Task: estimate the r2SCAN ΔSCF on r2SCAN+rVV10 geometries result for a surface Ni atom (bonded to 4 Si, and to C of the adsorbate; 0.1 Å below the adsorbate-free surface's top heavy atom) beside intact adsorbed CF on bare NiSi(010), in the setting Pnma, whose b is the shortest axis (coverage 0.89 per nm²) (remark: its lab check passed, but had no case like this; the thin slab distorts; the surface is metastable, as it has a lower form; a bond of the surface opens).
Answer: Ni 2p3/2 binding energy shift relative to the substrate peak -0.68 eV, ΔBE_initial(Ni 2p3/2) vs. substrate peak -0.67 eV and Ni 2p3/2 core-level shift from the substrate line (final-state part only) -0.01 eV